Computed values

Gd₂RhIrB₄ (gadolinium rhodium iridium boride) in P2₁/m, no. 11
functional: r²SCAN+rVV10
shear modulus: 106 GPa
Young's modulus: 267 GPa

AlInAuCuTe₄ in I-4, no. 82, temperature: 600, bands: hse06, carriers: electrons, doping: 19
functional: strained cells' levels (r²SCAN, without spin-orbit coupling)
electrons' deformation potential: 5.5 eV

Pt₅Te₆ (platinum telluride) in P-31c, no. 163, (0001) surface
functional: r²SCAN+D4
work function: 4.70 eV

Heusler SnNi₂Sc
functional: DFT (r2SCAN)
phonon-limited resistivity at 300 K: 42.1 μΩ cm

Al₂BeSiN₄ in I-4, no. 82
functional: r²SCAN, harmonic
lowest optical phonon at Γ (negative if imaginary) by r2SCAN: 381 cm⁻¹
highest phonon at Γ without the LO shift by r2SCAN: 834 cm⁻¹
lowest phonon among the waves that double the cell (negative if imaginary) by r2SCAN: 228 cm⁻¹
most imaginary phonon (negative, or 0 if there is none) by r2SCAN: 0 cm⁻¹
mean phonon frequency by r2SCAN: 577 cm⁻¹
ratio of the lowest phonon gap's upper edge to its lower (1 if there is no gap) by r2SCAN: 1

Hf₃Sc₄Ge₂N₁₀ in P-3m1, no. 164, (0001) surface
functional: DFT (r2SCAN)
surface energy: 0.10 J/m2

Ag₂ZnSnS₄ (silver zinc tin sulfide) in I-42m, no. 121
functional: r²SCAN's bands fitted to HSE06's (with spin-orbit coupling)
band gap of the bands used, in HSE06 with spin-orbit coupling: 1.33 eV

MgCo2O4 in Fd-3m
functional: fully quasi-harmonic phonons in HSE06 (with r²SCAN's k-mesh correction)
mean linear thermal expansion at 300 K in the full quasi-harmonic approximation by HSE06: 4.4 10⁻⁶/K

Ti4CN2 in Cmmm, (201) surface
functional: DFT (r2SCAN)
surface energy: 1.82 J/m2

MoIrPt intermetallic in Imm2, no. 44
functional: DFT (r2SCAN)
volume: 14.9 Å³/atom

Nb4As3Se in P-6m2
functional: DFT (r2SCAN)
volume: 17.6 Å³/atom

LiAgCdSnSe4 in I-4
functional: DFT (r2SCAN)
bulk modulus: 39 GPa

post-perovskite PtCaO₃, temperature: 300
functional: Boltzmann equation in the hybrid HSE06
mean lattice thermal conductivity in HSE06 at 300 K: 26.7 W/(m K)
lattice thermal conductivity in its worst direction at 300 K by the Boltzmann equation in HSE06: 11.58 W/(m K)
ratio of the best direction's lattice thermal conductivity to the worst's at 300 K by the Boltzmann equation in HSE06: 4.02
mean width of the phonons, as a share of their frequency, at 300 K by the Boltzmann equation in HSE06: 0.77 %
share of the lattice thermal conductivity that is tunnelling between modes at 300 K by the Boltzmann equation in HSE06: 0.72 %

LiMgVO₄ (lithium magnesium vanadium oxide) in Imma, no. 74, temperature: 300
functional: r²SCAN+U
lattice thermal conductivity in its best direction at 300 K by the Boltzmann equation in r2SCAN+U: 6.80 W/(m K)
mean lattice thermal conductivity with one isotope of each element at 300 K by the Boltzmann equation in r2SCAN+U: 5.53 W/(m K)
share of the heat-carrying phonons' scattering that is by four-phonon collisions at 300 K by the Boltzmann equation in r2SCAN+U: 13.0 %
free path beyond which half of the heat is carried at 300 K by the Boltzmann equation in r2SCAN+U: 20.0 nm
lattice thermal conductivity along a at 300 K by the Boltzmann equation in r2SCAN+U: 4.16 W/(m K)
lattice thermal conductivity along b at 300 K by the Boltzmann equation in r2SCAN+U: 6.80 W/(m K)

HgIn₂Te₄ (mercury indium telluride) in I-4, no. 82, temperature: 300
functional: Boltzmann equation in PET-MAD, on a structure that the potential relaxed and DFT didn't
share of the lattice thermal conductivity that is tunnelling between modes at 300 K by the Boltzmann equation in a learned potential: 2.35 %
share of the heat-carrying phonons' scattering that is by four-phonon collisions at 300 K by the Boltzmann equation in a learned potential: 16.8 %
free path beyond which half of the heat is carried at 300 K by the Boltzmann equation in a learned potential: 57.8 nm
lattice thermal conductivity along a at 300 K by the Boltzmann equation in a learned potential: 1.66 W/(m K)
lattice thermal conductivity along b at 300 K by the Boltzmann equation in a learned potential: 1.66 W/(m K)
lattice thermal conductivity along c at 300 K by the Boltzmann equation in a learned potential: 1.62 W/(m K)

Ba2CuO3 in C2/m
functional: r²SCAN+U with independent particles and r²SCAN+U's gap, where absorption reaches 1 per μm
remark: by direct transitions alone, 0.03 eV above the indirect gap
photon energy at which absorption reaches 1 per μm: 0.69 eV